DFT results

| Crystal | Symmetry | Case | Method | Remark | Result |
|---|---|---|---|---|---|
| organosilicate glass (SiCOH) with CH3/Si = 1 (Si<sub>22</sub>C<sub>22</sub>O<sub>33</sub>H<sub>66</sub> model) | - | reaction Si-CH3 + H2 → Si-H + CH4 of one molecule with one Si-CH3 bond, attack at the Si of one SiO2C2 unit, 1.85 Å bond picked for low saddle-point energy, leaving C attached to 3 H and 1 Si at 111°, 111° and 113° to this bond | transition-state theory on r2SCAN+rVV10 | not checked against measurements; the glass is a bond-switching model; other bonds change too; no tunnelling or back reaction | log₁₀ A (pre-exponential factor A in s⁻¹, with zero-point correction, 25 °C) 9.4; log10 of the first-order rate constant in s⁻¹ at 400 °C for a molecule adjacent to the bond -12.2; decadic logarithm of the rate in s⁻¹, normalised per bond, with the dissolved molecules in equilibrium with 1 bar of gas at 400 °C -15.2; log₁₀ A (pre-exponential factor A in s⁻¹, with zero-point correction, 400 °C) 9.4; log10 of the first-order rate constant in s⁻¹ at 900 °C for a molecule adjacent to the bond -3.1; decadic logarithm of the rate in s⁻¹, normalised per bond, with the dissolved molecules in equilibrium with 1 bar of gas at 900 °C -5.9 |
| aqueous-phase reaction of HF<sub>2</sub>⁻ and NH<sub>4</sub>⁺ with the silicon cluster model SiH(SiH<sub>3</sub>)<sub>2</sub>-SiH<sub>3</sub> that breaks the Si–Si bond | - | 1 M pre-complexed etchant, +3 explicit H2O, associative route | PBE0-D3(BJ)/SMD//B3LYP-D4 | this method missed its lab check; the change with temperature is unreliable | log10 of the Eyring rate constant per bond (s⁻¹) at 80 °C and 1 M preassociated etchant -7.5 |
| In-Zn-O in the amorphous phase (In:Zn at. ratio 1:2) | - | O atom (neighbours Zn at 1.96 Å (which has 4 O), In at 2.13 Å (5 O), Zn at 2.18 Å (5 O), In at 2.20 Å (5 O); 2.79 Å from the defect) at an O vacancy (charge +1; the missing O was bonded to 3 In and 2 Zn; nearest metals Zn at 1.8 Å, In at 2.2 Å, In at 2.4 Å, Zn at 2.5 Å and In at 2.7 Å) | HSE06 on r2SCAN geometries | a learned potential made the glass; it may ionize in a larger cell; this form is never the stable one in HSE06 | integrated s spin density within the atom's PAW sphere 0.006 electrons; p component of the local spin magnetization in the PAW sphere 0.033 electrons |
| dissociative electron capture by gaseous InCl<sub>2</sub>(NC<sub>4</sub>H<sub>8</sub>) to form the InCl<sub>2</sub>⁻ anion and neutral NC<sub>4</sub>H<sub>8</sub> | - | ligand: pyrrolidino | PBE0-D3(BJ)//ωB97X-D3(BJ) | not checked against measurements | thermodynamic energy threshold E<sub>thr</sub> at 0 K -1.07 eV |
| Li–F pair (neutral atoms, isolated) | - | lowest electronic state found, relative to the separated-atom limit | scalar-relativistic ωB97M-V | not checked against measurements | pair interaction energy at an interatomic distance of 0.25 Å 433.3 eV; pair interaction energy at an interatomic distance of 0.3 Å 285.3 eV; pair interaction energy at an interatomic distance of 0.35 Å 196.2 eV; pair interaction energy at an interatomic distance of 0.4 Å 140.6 eV; pair interaction energy at an interatomic distance of 0.45 Å 105.1 eV; pair interaction energy at an interatomic distance of 0.5 Å 81.58 eV |
| the gas-phase dissociative electron attachment e⁻ + ZrF4(PH3) → ZrF4⁻ + PH3 | - | - | ωB97M-V//ωB97X-D3(BJ) | not checked against measurements | thermodynamic energy threshold E<sub>thr</sub> at 0 K -0.20 eV |
| As–Zr pair (neutral atoms, isolated) | - | lowest electronic state found, relative to the separated-atom limit | scalar-relativistic LDA | not checked against measurements | pair interaction energy at an interatomic distance of 2.2 Å -4.984 eV |
| zinc-blende InAs | F-43m | Zr on In's site, charge +1 | r²SCAN | - | distance of the zirconium atom from its nominal lattice position 0.00 Å |